r2SCAN run on gallium phosphide (F-43m, no. 216), O substituting for P at the (110) antiphase boundary, translated along the interface relative to the ideal geometry, total charge +1 (remark: the charge may not stay on the guest) finished: Bader charge on O at the site closest to the fault plane = -1.29 e, d_min(O–X) at the site nearest the fault plane, X = any neighboring atom = 1.924 angstrom, oxygen Bader net charge away from the fault (bulk-like site) = -1.29 e, nearest-neighbor distance of O far from the fault = 2.013 angstrom
ωB97X-D3(BJ) run on abstraction saddle point of the gas-phase reaction Al(C2H5)3 + CF3 → Al(CH3CH)(C2H5)2 + CHF3, on the S = 1/2 spin surface finished: modulus of the imaginary frequency ω‡ = 1182 cm^-1, sum of Hirshfeld charges on the atoms of the first reactant = -0.03 e, α minus β electron population on the first reactant's atoms = 0.45
HSE06-D3(BJ)//r²SCAN+rVV10 with a ωB97M-V cluster correction run on NH2/NH-terminated β-Si3N4(0001) (6.0 NH2/nm², 6.0 NH/nm²), etch step (*N)2(*NH)SiH + HF(g) + H2O(g) → (*N)2(*NH)SiF + H2(g) + H2O(g) (HF replacing H, with H2O as the proton's relay), periodic slab with a lateral area of 1.50 nm² (remark: not checked against measurements) finished: ΔE_ads of the co-adsorbed reactant pair (negative if favorable) = -1.32 eV
HSE06 run on ordered GeSe0.25S0.75 (P-1, no. 2), Cl at the S position, ordered-alloy cell, site 2i, Ge coordination number 3, mean interatomic distance to these Ge atoms 2.44 Å finished: nearest-neighbour Cl–Ge distance, charge state +1 = 2.53 angstrom, magnitude of the Cl displacement from its lattice site for defect charge +1 = 0.10 angstrom, nearest-neighbour Cl–Ge distance, charge state -1 = 2.43 angstrom, magnitude of the Cl displacement from its lattice site for defect charge -1 = 0.46 angstrom
PBEsol on HSE06 geometries run on a-Al2O3 on a-InGaZn4O7, O vacancy with 2 N in place of 2 O beside it (charge +5; spin moment 1 μB; 0.9 Å into the amorphous Al2O3 from the interface; nearest its centre are N at 0.3 Å, N at 1.1 Å and Zn at 2.2 Å) in a stack (remark: atoms' shifts narrowly missed their lab check; one small model of the interface; includes a wider rearrangement of the stack; atoms move off their sites) finished: defect-induced initial-state Zn 2p core-level shift for one atom 3.0 Å from the defect center = 1.68 eV, defect-induced O 1s BE shift without final-state effects (mean of 2 atoms 3.1 Å from the defect center) = 1.77 eV, initial-state O 1s BE shift due to the defect for the atom with the 3rd highest of 3 distinct values 3.3 Å from its center = 0.93 eV, defect-induced initial-state O 1s binding-energy shift for one atom 3.3 Å from the defect center (2nd highest value among 3 site types at that distance) = 1.05 eV, defect-induced initial-state O 1s binding-energy shift for one atom 3.3 Å from the defect center (highest value among 3 site types at that distance) = 2.33 eV, defect-induced initial-state Al 2p core-level shift for one atom 3.4 Å from the defect center = 1.44 eV
r2SCAN run on amorphous In-Zn oxide (In:Zn = 1:3), 18 In atoms, defect-free, quenched sample 7 (remark: not checked against measurements; a learned potential made the glass) finished: standard deviation of the initial-state In 1s core-level shift across atoms = 0.31 eV, min. In 1s ΔEB (initial state, vs. mean) = -0.70 eV, maximum ΔEB(In 1s) (initial-state, relative to the atoms' mean) = 0.43 eV
HSE06 on r²SCAN geometries run on amorphous In-Zn-O with In:Zn = 1:1, O atom (bonded to 2 In and 2 Zn; 3.62 Å from the defect) at an O vacancy with one H 4.1 Å away (charge -1; as H on metal; the missing O was bonded to 2 In and 2 Zn; the metals nearest to the vacant site are Zn at 1.6 Å, In at 1.8 Å, In at 2.5 Å, In at 3.1 Å and Zn at 3.3 Å) (remark: such values missed their lab check; a learned potential made the glass; metals trap two of the electrons, and in HSE06 such forms are almost never as stable as charge +1) finished: C_Q (e²qQ/h) of ¹⁷O = 1.98 MHz
RPBE//rev-vdW-DF2 run on adsorbed cyclo-CH2CH2CH2CHCH on the (100) surface of rhodium (remark: the same calculation in rev-vdW-DF2 missed its lab check) finished: binding energy to the surface (negative if bound) = -0.25 eV, E_f (vs. CH4(g), H2(g)) = 5.12 eV
BEEF-vdW on rev-vdW-DF2 geometries run on bare Ta(110), ordered monolayer of the carboxylic acid C7H5F9O2 (R-COOH → RCOO* + ½ H2, R = 1H,1H,2H,2H-perfluorohexyl), 3.26 molecules per nm², 1 per cell (remark: not checked against measurements) finished: substrate work function before coating = 5.00 eV
r²SCAN-D4/SMD//B3LYP-D4 run on aqueous cleavage of the Si-H bond of SiH2(NH2)-H (a cluster model of hydrogen-rich nitride or polysilazane) by water, model with 3 extra explicit waters, reacting associatively in pure water (remark: this method missed its lab check; the change with temperature is unreliable; probably overstates the barrier, as another protonated group would leave first) finished: log10 of the Eyring rate constant per bond (s⁻¹) in pure water at 80 °C = 1.0, log10 of the Eyring rate constant per bond (s⁻¹) in pure water at 160 °C = 2.9
r²SCAN+rVV10 run on cerium-doped HfO2 in the polar Pca2_1 phase, Ce on 12.5% of cation sites, (001) film, εxx = εyy = 0%, single SQS cell (Hf28Ce4O64), lowest unconstrained switching pathway found, 32 f.u. switched finished: transition-state cell volume normalised by the number of cation sites = 34.14 Å^3, calculated bandgap energy (at the transition state) = 2.35 eV
harmonic transition-state theory on r²SCAN+rVV10//rev-vdW-DF2 run on reaction Ru(acac)2* → Ru(acac)* + acac* on Al-terminated RuAl(100) precovered with 7.4 Al per nm², 1.61 nm² cell, acac: acetylacetonate (remark: the same calculation in rev-vdW-DF2 missed its lab check on clean surfaces' barriers) finished: decadic logarithm of the forward rate coefficient in s⁻¹ at 200 °C = 9.1, decadic logarithm of the forward rate coefficient in s⁻¹ at 300 °C = 10.0, decadic logarithm of the forward rate coefficient in s⁻¹ at 400 °C = 10.6
LAK on r²SCAN geometries run on amorphous indium gallium zinc oxide with an atomic ratio of In:Ga:Zn = 2:3:1, Zn atom (bonded to 4 O at 1.90 to 2.19 Å), quenched sample no. 6, free of defects (remark: such values missed their lab check; a learned potential made the glass) finished: ⁶⁷Zn quadrupolar coupling constant C_Q = 30.1 MHz
r²SCAN+rVV10 run on a-Ga2O3, reaction Ga-O + HCl → Ga-Cl + H-O of one molecule with one Ga-O bond, final state of the reaction at one typical site: 2.01 Å bond, attacked Ga with 6 O neighbors, leaving O with 3 Ga neighbors, angles to the bond 107° and 131° (remark: a learned potential made the glass; other bonds change too; the molecule falls apart with no barrier) finished: q_Bader(attacked Ga) = 1.94 e, net atomic charge of the leaving O from Bader analysis = -1.28 e, QTAIM charge of the molecule's Cl atom = -0.62 e, atoms-in-molecules (AIM) net charge of the transferred hydrogen = 0.61 e
one-shot HSE06 on r²SCAN+rVV10 orbitals and geometries run on Pca2_1 HfO2 (111) slab in vacuum (3 cation layers), bulk P along [001], 4 surface oxygen per face per 45 Å² cell replaced, each by 2 fluorine atoms (remark: not checked against measurements; it may have no barrier to the lower form; only metastable; the k-mesh can miss a band edge) finished: ionisation energy EI on the P+ side = 10.32 eV, IE of the P⁻ face = 10.96 eV, EA of the positively polarized surface = 3.79 eV, electron affinity (EA) on the face with negative polarisation charge = 4.44 eV, calculated bandgap energy (counting any surface states) = 6.53 eV
HSE06 run on cubic gallium arsenide, Si–Cu complex (Si_As–Cu_Ga), ground-state structure at each charge state q (remark: the pair may not be bound; one charge would lose its carrier to a band) finished: (3-/2-) triple acceptor level above the valence band = 1.34 eV
TASK run on S_O near the a-HfO2/monolayer MoS2 interface, a-HfO2 side, 1.4 Å from interface 2, site with 3 Hf nearest neighbors (remark: one site in one model; shallow levels aren't counted; includes a wider rearrangement of the stack; its depth differs with its charge) finished: q_stable at EF = EV(monolayer MoS2) = 4 e, stable charge state with the Fermi level at the conduction band minimum of monolayer MoS2 = 0.00 e
PBE0-D3(BJ)/SMD//B3LYP-D4 run on H3PO4-mediated Ti–O bond scission in the TiO2 model cluster Ti(OH)F2-OTi(OH)3 in water, 3 further explicit waters, etchant at 1 mol/L, a second alternative to the lowest path found, a path on which the metal first binds the new group (remark: this method missed its lab check; the metal has fewer neighbors than in many solids, so may react far more easily than its film; the metal may hold too few waters; ωB97M-V's barriers on metals are below measured ones; forms with a further bridge, which can be much lower, were left out) finished: activation free energy at 25 °C (largest rise from the reactants or any earlier minimum) = 68.1 kJ mol⁻¹
DD-PBE0 on HSE06 geometries run on monoclinic zirconia (P21/c, no. 14), Ga at the Zr position, charge +2, spin 3/2, about C1 symmetry, nucleus: Zr with 7 O at 2.02 to 2.29 Å, 2.29 Å from the atom with the most spin (remark: a lower, rearranged state exists) finished: quadrupolar coupling constant of ⁹¹Zr = -45.1 MHz, spin density integrated over the atom's Voronoi cell = -0.022 electrons
r2SCAN run on wurtzite GaN (P63mc), B on Ga's site next to Fe on Ga's site, charge 0, C1 symmetry, local vibrational mode: the 6th highest of 7, in a phonon gap finished: KE(defect B)/KE(mode) = 0.23, normalized kinetic energy distribution (KED) weight in the mode for a neighboring N atom 1.67 Å away from the defect's B = 0.17, normalized kinetic energy distribution (KED) weight in the mode for a neighboring N atom 1.65 Å away from the defect's B = 0.16, normalized kinetic energy distribution (KED) weight in the mode for a neighboring N atom 1.66 Å away from the defect's B = 0.12, normalized kinetic energy distribution (KED) weight in the mode for a neighboring N atom 1.68 Å away from the defect's B = 0.12, polar angle θ of the displacement relative to c (defect B) = 56 deg
ωB97M-V/SMD//B3LYP-D4 with 12 explicit outer waters run on aqueous [Cd(C10H12N2O8)(H2O)]²⁻ ion, pentagonal bipyramidal, singlet, ligand bound by 2 amine N and 4 carboxyl O; ligand, in any protonation state: ethylenediaminetetraacetate finished: sum of IAO charges on the outer-shell water molecules = -0.65 e
r2SCAN run on P42/nmc tetragonal Hf0.5Zr0.5O2, Na on 6.25% of cation sites, compensating O vacancies on 4.69% of O sites, zero pressure, one Hf15Zr15Na2O61 SQS (remark: not checked against measurements; the tetragonal cell is distorted, and is tetragonal only on average; the atoms moved further after the cell was relaxed, which leaves some stress) finished: shortest pseudocubic lattice parameter = 5.106 angstrom, second-longest pseudocubic lattice parameter = 5.108 angstrom, pseudocubic long-axis length = 5.140 angstrom
r2SCAN run on erbium-doped ZrO2 in the polar Pca2_1 phase, Er on 6.25% of cation sites with compensating V_O on 1.56% of O sites, on a (001) polar-phase template at +2% epitaxial strain, in its own energetically favored orientation, one Zr30Er2O63 quasirandom configuration (remark: not checked against measurements) finished: shortest pseudocubic lattice parameter = 5.031 angstrom, second-longest pseudocubic lattice parameter = 5.188 angstrom, pseudocubic long-axis length = 5.400 angstrom
ωB97M-V/SMD//B3LYP-D4 with 12 explicit outer waters run on [Ba(OH)(H2O)6]⁺ dissolved in water, capped trigonal prismatic, singlet finished: sum of IAO charges on the outer-shell water molecules = 0.11 e
HSE06 on r²SCAN geometries run on amorphous In2O3, O atom (bonded to 4 In; 2.60 Å from the defect) at an O vacancy holding one H (charge +1; as H on metal; the missing O was bonded to 4 In; nearest metals In at 2.0 Å, In at 2.1 Å, In at 2.2 Å, In at 2.9 Å and In at 3.5 Å) (remark: such values missed their lab check; a learned potential made the glass; the sign means little, as η is near 1) finished: C_Q (e²qQ/h) of ¹⁷O = -2.33 MHz
LAK on r²SCAN geometries run on amorphous In-Ga oxide (In:Ga = 1:2), O atom (bonded to 2 In and 1 Ga; 2.76 Å from the defect) at interstitial H (charge -1; as H on metal; nearest metals In at 1.9 Å, In at 2.0 Å, Ga at 3.2 Å, Ga at 3.2 Å and In at 3.5 Å) (remark: such values missed their lab check; a learned potential made the glass; usually not the lowest form at this charge; includes a lasting rearrangement of the glass) finished: C_Q (e²qQ/h) of ¹⁷O = 4.49 MHz
r2SCAN run on amorphous Ga-Zn-O with Ga:Zn = 2:1, Ga atom (bonded to 4 O; 3.51 Å from the defect) at an O vacancy (charge 0; the missing O was bonded to 2 Ga and 1 Zn; nearest metals Ga at 1.4 Å, Ga at 1.7 Å, Zn at 2.3 Å, Ga at 3.1 Å and Ga at 3.1 Å) (remark: such values missed their lab check; a learned potential made the glass) finished: ⁷¹Ga quadrupole coupling C_Q (eQV_zz/h) = 16.1 MHz, asymmetry parameter η of the electric field gradient tensor = 0.58
r2SCAN run on amorphous In-Zn-O with In:Zn = 1:2, Zn atom (bonded to 4 O; to 5 O without the defect; 3.02 Å from the defect) at interstitial H (charge -1; as a hydroxyl; nearest metals Zn at 2.4 Å, Zn at 2.5 Å, In at 2.9 Å, Zn at 3.0 Å and In at 3.1 Å) (remark: such values missed their lab check; a learned potential made the glass; it may ionize in a larger cell; metals trap two of the electrons, and in HSE06 such forms are almost never as stable as charge +1; includes a lasting rearrangement of the glass) finished: ⁶⁷Zn quadrupolar coupling constant C_Q = 28.5 MHz, asymmetry parameter η of the electric field gradient tensor = 0.34
r2SCAN run on Cu2Al3 (P-3m1), interstitial C, having pushed one Cu off its site (remark: not checked against measurements; a lower pair with a displaced host atom isn't counted) finished: defect formation energy relative to the lowest-energy C site at the Cu-rich limit where a native defect becomes spontaneous = 0.37 eV, defect formation energy relative to the lowest-energy C site at the Al-rich limit where a native defect becomes spontaneous = 0.84 eV, formation energy above that of the most favorable C site, for chemical potentials at the middle of their allowed range = 0.60 eV
r2SCAN run on wurtzite AlN (P63mc), Au on Al's site, net spin 1 μB at charge -1 and 0 μB at charge -2 (remark: the carrier changes its orbital on the way; from an extrapolated curve; such barriers missed their lab check, and real ones can be far lower) finished: classical activation energy for hole capture at charge -2, from the CC diagram = 0.92 eV
optB86b-vdW on r²SCAN geometries run on dinickel silicide (Pnma, no. 62), solute Ir atoms, element-rich limits at μi = μi(pure element) or where a vacancy formation energy reaches zero, other compounds neglected (remark: not checked against measurements; the whole cell distorts, so it may depend on the cell's size; this route is in doubt) finished: equilibrium interstitial diffusion activation energy Q in the Ni-rich limit, measured from its lowest-energy site = 4.51 eV, equilibrium interstitial diffusion activation energy Q in the Si-rich limit, measured from its lowest-energy site = 5.31 eV
RPBE on r²SCAN geometries run on TaN (P-6m2), Au migration by the interstitial mechanism (remark: not checked against measurements) finished: activation energy for migration within the (001) plane = 2.59 eV, upper bound on the barrier to 3D long-range migration, Em = 4.56 eV, solution energy at the highest saddle point, relative to bulk Au = 15.70 eV, energy of the true interstitial relative to the lowest-energy configuration, in which it occupies a host site = 1.97 eV, interstitial migration energy Em along a path that never takes a substitutional site = 1.80 eV